DFT-r2SCAN gives a (0 1 0)-oriented Li2 Mn1 N2 surface [Ibam, no. 72] a surface formation energy of 0.75 J m-2.

DFT-PBEsol gives a (0 0 1)-oriented Pb1 Se2 surface [I4/mcm, no. 140] a surface formation energy of 0.29 J m-2.

DFT-r2SCAN gives a (2 0 1̄)-oriented α-SrAl₂O₄ surface a surface formation energy of 1.45 J m-2.

DFT-r2SCAN predicts that a (1 1̄ 0)-oriented Ge5 O24 Si1 Zn12 surface [P1, no. 1] has a surface formation energy of 1.10 J m-2.

DFT-r2SCAN gives the (100) surface of Zr4O [Pm-3m] a surface formation energy of 1.59 J m-2.

DFT-r2SCAN gives a (0 1 0)-oriented F40 Mg7 Sb8 Sn1 surface [P1, no. 1] a surface formation energy of 0.26 J m-2.

DFT-r2SCAN predicts that a (1 1 0)-oriented Cu2 O7 Sr4 surface [Cmmm, no. 65] has a surface formation energy of 0.55 J m-2.

DFT-r2SCAN gives a (112̄2)-oriented C1 Ho5 Si3 surface [P6₃/mcm, no. 193] (remark: perhaps lowered by a distortion) a surface formation energy of 1.23 J m-2.

DFT-r2SCAN predicts that a (0 1 0)-oriented Cd1 Ga1 N1 O1 surface [Pca2₁, no. 29] has a surface formation energy of 1.02 J m-2.

DFT (LDA) gives a (112̄2)-oriented AlB2-type NbB₂ surface a surface formation energy of 2.53 J m-2.

DFT-r2SCAN predicts that a (2 1 0)-oriented Co1 Fe4 surface [I4/m, no. 87] has a surface formation energy of 2.67 J m-2.

r2SCAN+rVV10 gives the (211) surface of B2 RuGa [Pm-3m] a surface formation energy of 2.51 J m-2.